Simulation summary

According to PET-OMAD-S (machine-learned potential), ordered Ge0.125Si0.875 (R3m, rhombohedral) has a V/N of 20.3 Å³ per atom.
According to PBEsol, AuCu5Sn4Bi2 (Cm, monoclinic) has a mean density of states in a window of roughly ±0.4 eV centred on EF of 0.374 states/eV per atom.
According to SevenNet-l3i5 (machine-learned potential), GeZrN2 (R-3m, rhombohedral) has an E_f of -0.41 eV atom⁻¹.
According to HSE06@PBE, a sheet of zirconium disulfide has a theoretical band gap of 2.21 eV.
At the PBE level, ordered Mg0.5Zn0.5O (P3m1, trigonal) (external pressure of 10 GPa) shows a V/N of 11.4 Å³ per atom.
At the PBE level, Nb8CN7 (P-3m1, trigonal) ([1-100], [0001] shear strain component = +4.5%) shows an average distance from each atom to its closest neighbor of 2.176 angstrom, a shortest Nb–neighbor distance in the first coordination shell of 2.167 angstrom and a maximum first-shell bond length around niobium of 2.275 angstrom.
According to GFN1-xTB (tight binding), GaAl5P6 (Pm, monoclinic) has a V/N of 21.6 Å³ per atom.
According to GFN1-xTB (tight binding), IrRu3O8 (Cmmm) has a V/N of 10.8 Å³ per atom.
At the PBEsol level, GeSiN2O (P21, monoclinic) (+1.5% biaxial strain in (010), no Poisson relaxation) shows a static relative permittivity of 6.9.
At the PET-OMAD-S (machine-learned potential) level, Zr4Co7Ge6 (Im-3m) (-0.5% uniaxial strain along [110]) shows a ΔE vs. the undeformed cell of 0.302 meV/atom and a stress along the uniaxial loading direction (positive for tension) of -1.407 GPa.
According to GFN1-xTB (tight binding), ordered In0.5Ga0.5P0.75As0.25 (R3m, rhombohedral) (+1.5% [0001] uniaxial strain) has a V/N of 24.6 Å³ per atom.
According to PBE, ordered W0.5Mo0.5O3 (P4/mmm, tetragonal) (P4/mmm ordering, 33% unlike pairs) has a V/N of 14.0 Å³ per atom.